chalcopyrite BeSiN2 (I-42d) by AFQMC on cohesion (with the RPA's size correction) => auxiliary-field QMC cohesive energy E_coh 5.90 eV per atom, relative correlation contribution to the cohesive energy 33 %
PbSb2O6-type CaSb2O6 (P-31m) by AFQMC on cohesion (with the RPA's size correction) => auxiliary-field QMC cohesive energy E_coh 4.70 eV per atom, relative correlation contribution to the cohesive energy 47 %
cesium silver oxide (CsAgO) (Cmcm) by AFQMC on cohesion (with the RPA's size correction) => auxiliary-field QMC cohesive energy E_coh 2.92 eV per atom, relative correlation contribution to the cohesive energy 62 %
wurtzite BeO (P6_3mc) by AFQMC on cohesion (with the RPA's size correction) => auxiliary-field QMC cohesive energy E_coh 6.19 eV per atom, relative correlation contribution to the cohesive energy 24 % [experimental value: cohesive energy = 6.093 eV per atom]
perovskite RbCaH3 by AFQMC on cohesion (with the RPA's size correction) => auxiliary-field QMC cohesive energy E_coh 2.43 eV per atom, relative correlation contribution to the cohesive energy 25 %
zinc-blende BP (F-43m) by AFQMC on cohesion (with the RPA's size correction) => auxiliary-field QMC cohesive energy E_coh 5.26 eV per atom, relative correlation contribution to the cohesive energy 35 % [experimental value: cohesive energy = 984 kJ/mol (heats of formation)]
cesium copper hydride (CsCuH2) (Fd-3m) by AFQMC on cohesion (with the RPA's size correction) => auxiliary-field QMC cohesive energy E_coh 2.39 eV per atom, relative correlation contribution to the cohesive energy 47 %
α-KHF2 (I4/mcm) by AFQMC on cohesion (with the RPA's size correction) => auxiliary-field QMC cohesive energy E_coh 3.66 eV per atom, relative correlation contribution to the cohesive energy 30 %
sodium calcium nitride (NaCaN) (F-43m) by AFQMC on cohesion (with the RPA's size correction) => auxiliary-field QMC cohesive energy E_coh 2.98 eV per atom, relative correlation contribution to the cohesive energy 58 %
rock-salt CsF by AFQMC on cohesion (with the RPA's size correction) => auxiliary-field QMC cohesive energy E_coh 3.72 eV per atom, relative correlation contribution to the cohesive energy 34 % [experimental value: cohesive energy = 3.6 eV per atom (from formation heats)]
As1 Na1 O6 Te1 (P312) by AFQMC on cohesion (with the RPA's size correction) => auxiliary-field QMC cohesive energy E_coh 3.97 eV per atom, relative correlation contribution to the cohesive energy 59 %
inverse perovskite LiBaH3 by AFQMC on cohesion (with the RPA's size correction) => auxiliary-field QMC cohesive energy E_coh 2.75 eV per atom, relative correlation contribution to the cohesive energy 28 %
CsRbO (F-43m) by AFQMC on cohesion (with the RPA's size correction) => auxiliary-field QMC cohesive energy E_coh 2.52 eV per atom, relative correlation contribution to the cohesive energy 67 %
elpasolite K2NaAlH6 by AFQMC on cohesion (with the RPA's size correction) => auxiliary-field QMC cohesive energy E_coh 2.40 eV per atom, relative correlation contribution to the cohesive energy 29 %
Cl1 F2 Rb1 (I4/mcm) by AFQMC on cohesion (with the RPA's size correction) => auxiliary-field QMC cohesive energy E_coh 2.70 eV per atom, relative correlation contribution to the cohesive energy 53 %
MgCN2 (R-3m) by AFQMC on cohesion (with the RPA's size correction) => auxiliary-field QMC cohesive energy E_coh 5.40 eV per atom, relative correlation contribution to the cohesive energy 38 %